Simulation summary

compound	space group	system	method	remark	result
Al1 Mo3	Pm-3n, no. 223	F_i center, alternative low-energy configuration, F coordinated to 1 Al and 3 Mo, 1.47 Å from the closest Al site of the defect-free lattice	r2SCAN	-	vibrational energy ħω of F in the fixed host (lowest of three modes) 49 meV; vibrational energy ħω of F in the fixed host (middle of three modes) 49 meV; vibrational energy ħω of F in the fixed host (highest of three modes) 55 meV
Mo3 Si1	Pm-3n, no. 223	F_i diffusion, at the highest-energy saddle point for 3D diffusion, F coordinated by 3 Mo and 2 Si	r2SCAN	-	vibrational energy ħω of F in the fixed host (lower of two modes across the path) 62 meV; vibrational energy ħω of F in the fixed host (higher of two modes across the path) 62 meV
Hf1 N1	Fm-3m, no. 225	bound F–vacancy pair, with the vacancy on the N site,, fluorine with 6 Hf in its first coordination shell	r2SCAN	-	vibrational energy ħω of F in the fixed host (lowest of three modes) 20 meV; vibrational energy ħω of F in the fixed host (middle of three modes) 20 meV; vibrational energy ħω of F in the fixed host (highest of three modes) 20 meV
Al2 Au1	Fm-3m, no. 225	F_i center, most stable position, F coordination: 2 Al	r2SCAN	-	vibrational energy ħω of F in the fixed host (lowest of three modes) 11 meV; vibrational energy ħω of F in the fixed host (middle of three modes) 46 meV; vibrational energy ħω of F in the fixed host (highest of three modes) 57 meV
Al	Fm-3m, no. 225	vacancy-trapped fluorine, fluorine with 3 Al in its first coordination shell	r2SCAN	-	vibrational energy ħω of F in the fixed host (lowest of three modes) 31 meV; vibrational energy ħω of F in the fixed host (middle of three modes) 33 meV; vibrational energy ħω of F in the fixed host (highest of three modes) 33 meV
W	Im-3m, no. 229	F_i diffusion, at the top of the highest barrier on the 3D diffusion pathway, 5 W neighboring F	r2SCAN	-	vibrational energy ħω of F in the fixed host (lower of two modes across the path) 59 meV; vibrational energy ħω of F in the fixed host (higher of two modes across the path) 87 meV
Ni2 Si1	Pnma, no. 62	F_i center, F at its preferred site, with 1 Si and 3 Ni in its coordination shell	r2SCAN	-	vibrational energy ħω of F in the fixed host (lowest of three modes) 30 meV; vibrational energy ħω of F in the fixed host (middle of three modes) 39 meV; vibrational energy ħω of F in the fixed host (highest of three modes) 51 meV
C1 Ta1	Fm-3m, no. 225	F_i center, minimum-energy configuration, F_C plus kicked-out C, F coordination 6 Ta + 4 C, off-lattice host C	r2SCAN	-	vibrational energy ħω of F in the fixed host (lowest of three modes) 33 meV; vibrational energy ħω of F in the fixed host (middle of three modes) 37 meV; vibrational energy ħω of F in the fixed host (highest of three modes) 45 meV
Ta	Im-3m, no. 229	F_i center, most stable position, F coordination: 6 Ta	r2SCAN	-	vibrational energy ħω of F in the fixed host (lowest of three modes) 23 meV; vibrational energy ħω of F in the fixed host (middle of three modes) 23 meV; vibrational energy ħω of F in the fixed host (highest of three modes) 70 meV
Al1 Co1	Pm-3m, no. 221	bound F–vacancy pair, with the vacancy on the Co site,, F with 1 Co and 4 Al neighbors	r2SCAN	run without spin, though r2SCAN would give the crystal moments	vibrational energy ħω of F in the fixed host (lowest of three modes) 16 meV; vibrational energy ħω of F in the fixed host (middle of three modes) 16 meV; vibrational energy ħω of F in the fixed host (highest of three modes) 37 meV
Al1 N2 Ti1	I41/amd, no. 141	F_i center, most stable site, F takes a site of N and pushes that atom out, F next to 2 Al and 3 Ti and 1 N, host N displaced off the lattice sites	r2SCAN	-	vibrational energy ħω of F in the fixed host (lowest of three modes) 38 meV; vibrational energy ħω of F in the fixed host (middle of three modes) 42 meV; vibrational energy ħω of F in the fixed host (highest of three modes) 53 meV